SeSr6Te5 (C2/m, no. 12), Cl_Te (site 1 of 3), 1/15 substitution by r²SCAN (remark: doubtful) => substitution energy 0.02 eV
InZr3 (I4/mmm, no. 139), Na_Zr (site 1 of 2), 1/27 substitution by r²SCAN => average DOS within approximately ±0.4 eV of the Fermi level 0.889 states/eV per atom
(0001)-oriented Ir3La8 surface (R-3, no. 148), slab thickness = 12.2 Å by mTASK => WF 1.86 eV
(10-10)-oriented Mg3PtRu2Sn3 surface (P-62m, no. 189), slab thickness = 12.9 Å by BEEF-vdW (remark: doubtful) => average DOS within approximately ±0.2 eV of the Fermi level 0.558 states/eV per atom
(11-20)-oriented Hg2S3TeZn2 surface (P3m1, no. 156), slab thickness = 8.1 Å by PBEsol => specific surface energy 0.11 J m-2
RuO2 (ruthenium dioxide) (P42/mnm, no. 136), Rh_Ru, 1/8 substitution by optB88-vdW => average DOS within approximately ±0.4 eV of the Fermi level 0.589 states/eV per atom
Mg2Si2Y (P4/mmm, no. 123), Vac_Y[0], 30-atom cell, μ_i = μ_i(pure element) by LDA (remark: doubtful: it includes the strain energy of another functional's geometry) => formation energy E_f 3.63 eV
KLaNaO5Ta (P4/nmm, no. 129), Ti_Ta, 1/4 substitution by TASK => total spin moment per cell 1 μ_B, largest atomic spin magnetic moment 0.220 μ_B
(0 1 0)-oriented HgTe3Zn2 surface (Imm2, no. 44), slab thickness = 19.7 Å by Stillinger-Weber (force field) => specific surface energy 0.69 J m-2
AlGa5NP5 (Pm, no. 6), Cd_Ga (site 4 of 5), 1/10 substitution by r2SCAN+D3(BJ)-ATM => computed maximum bandgap in the neighbourhood of the Fermi energy 0.270 eV, computed energy separation between the highest filled and lowest empty states 0.000 eV
Ag2AsCuS4 (I-4, no. 82) by HSE06 => computed maximum bandgap in the neighbourhood of the Fermi energy 1.378 eV, computed energy separation between the highest filled and lowest empty states 1.378 eV
Sc5In2AlN8 (P2/m) by PBEsol => computed maximum bandgap in the neighbourhood of the Fermi energy 1.194 eV, computed energy separation between the highest filled and lowest empty states 1.194 eV
CeNi2Si2 (I4/mmm, no. 139), Vac_Ce[0], 25-site supercell by HSE06 => average DOS within approximately ±0.4 eV of the Fermi level 0.679 states/eV per atom
In2GaTe2Se (I4mm), neutral Te-on-Ga antisite, 30-atom cell by PBEsol => average DOS within approximately ±0.4 eV of the Fermi level 0.415 states/eV per atom
BrHNa2O (P21/m, no. 11) by PBEsol => wavenumber of the lowest-lying optical phonon at the Brillouin zone centre (negative if imaginary) 56.37 cm-1
Ba2Au6Ge3 (P31m) by HSE06 => average DOS within approximately ±0.4 eV of the Fermi level 0.362 states/eV per atom